{"compound": "Rb2TlH3S3", "space_group": "Cm", "method": "HSE", "energy relative to the most stable decomposition products [meV per atom]": 10}
{"compound": "AuCu3-type LuGa3", "method": "r2SCANh", "net magnetization [μ_B/atom]": 0.00}
{"compound": "Al4 Ge2 La1 Pt1", "space_group": "R-3m", "method": "r2SCAN+rVV10", "enthalpy of formation [eV atom⁻¹]": -0.76}
{"compound": "Nb1 O6 Sb1 Ti1", "space_group": "P21/c", "method": "r²SCAN", "crystal density [g/cm^3]": 5.45, "energy relative to the most stable decomposition products [meV per atom]": 73, "cohesive energy (E_coh) [eV atom⁻¹]": 5.98}
{"compound": "Al1 Li1 Sb2 Sr1", "space_group": "I-4m2", "method": "r2SCAN+rVV10", "cell volume per atom [Å³ per atom]": 26.2}
{"compound": "ordered Cs0.5Rb0.5BH4", "space_group": "R-3m", "method": "r²SCAN", "crystal density [g/cm^3]": 2.27, "energy relative to the most stable decomposition products [meV per atom]": 2, "cohesive energy (E_coh) [eV atom⁻¹]": 3.16}
{"compound": "Ga2 S2 Te1", "space_group": "I41md", "method": "r2SCAN+rVV10", "electron density-of-states effective mass [m_0]": 1.07, "m*_e along the lightest axis [m_0]": 0.42, "electron effective mass in the heaviest direction [m_0]": 0.45, "energy of the next band above the CBM at the same k-point, relative to the CBM [eV]": 0.99, "m*_DOS,h [m_0]": 7.42, "lowest hole effective mass in any crystal direction [m_0]": 2.16}
{"compound": "Zr3Sb", "space_group": "I-4", "method": "r²SCAN", "rms Fermi velocity [10⁵ m/s]": 1.55}
{"compound": "Cl2 Nb1 O4 Sb1", "space_group": "Pm", "method": "r2SCAN+rVV10", "m*_e along the lightest axis [m_0]": 0.48, "electron effective mass in the heaviest direction [m_0]": 3.81, "electron density-of-states effective mass [m_0]": 0.93, "energy of the next band above the CBM at the same k-point, relative to the CBM [eV]": 0.21, "smallest vertical gap to the next band up among states near the conduction band edge [eV]": 0.13, "lowest hole effective mass in any crystal direction [m_0]": 0.93}
{"compound": "Cl2 O3 Sb2 Zn1", "space_group": "Pnma", "method": "r2SCAN+D4", "lowest zone-center optical phonon frequency [cm-1]": -3, "top of the phonon spectrum at Γ with the LO–TO correction applied [cm-1]": 809}
{"compound": "Mg1 Nb1 Pt1", "space_group": "F-43m", "method": "r2SCAN, for the best-conducting or the mean polarisation", "lowest plasmon energy (best-conducting or mean polarization) [eV]": 14.63}
{"compound": "H6 Rh1 Th1", "space_group": "R-3m", "method": "r²SCAN", "lowest zone-center optical phonon frequency [cm-1]": 90, "ω_max(Γ) without LO-TO splitting [cm-1]": 1820}
{"compound": "ordered PdCd0.5Zn0.5", "space_group": "Cmmm", "method": "r²SCAN", "cell volume per atom [Å³ per atom]": 15.5}
{"compound": "Bi1 Ca1 I1", "space_group": "I4/mmm", "method": "r2SCAN+rVV10", "net magnetization [μ_B/atom]": 0.00}
{"compound": "Na1 Sc1 Se2", "space_group": "R-3m", "method": "r2SCAN+rVV10", "lowest zone-center optical phonon frequency [cm-1]": 133, "top of the phonon spectrum at Γ with the LO–TO correction applied [cm-1]": 307}
{"compound": "Ag3 Ca2 Mg1", "space_group": "R-3m", "method": "GGA-PBEsol", "enthalpy of formation [eV atom⁻¹]": -0.28}
{"compound": "BiCoO3 (bismuth cobaltite)", "space_group": "Cc", "method": "r2SCAN+U", "crystal density [g/cm^3]": 8.61, "energy relative to the most stable decomposition products [meV per atom]": 90}
{"compound": "Cl4 Li2 Mg1", "space_group": "Pmn21", "method": "GGA-PBEsol", "lowest principal piezoelectric d coefficient (E ∥ polar axis) [pC/N]": -14.7, "k²_max (thickness-shear mode) [%]": 16.8, "max. clamped-film piezoelectric constant e31,f [C/m²]": 0.27, "(e31,f²/ε)_max [GPa]": 1.5}
{"compound": "Pb2ScSbO6 (lead scandium antimonate)", "space_group": "R3", "method": "HSE", "calculated minimum direct energy gap [eV]": 4.37, "crystal density [g/cm^3]": 5.89, "energy relative to the most stable decomposition products [meV per atom]": 15}
{"compound": "Au1 Cs1 Se2", "space_group": "C2/c", "method": "r2SCAN+rVV10", "enthalpy of formation [eV atom⁻¹]": -0.64}
{"compound": "Ge2 Mg3 Pt3 Sn1", "space_group": "I-4m2", "method": "r²SCAN", "net magnetization [μ_B/atom]": 0.00}
{"compound": "Bi1 La1 O1 Se2", "space_group": "P4/nmm", "method": "rev-vdW-DF2", "crystal density [g/cm^3]": 6.92, "energy relative to the most stable decomposition products [meV per atom]": 8}
{"compound": "ordered PbBr0.5Cl1.5", "space_group": "Pn-3m", "method": "r2SCAN+rVV10", "cell volume per atom [Å³ per atom]": 29.3}
{"compound": "Ga1 Pt1 Sr2", "space_group": "R3m", "method": "r²SCAN", "cell volume per atom [Å³ per atom]": 34.0}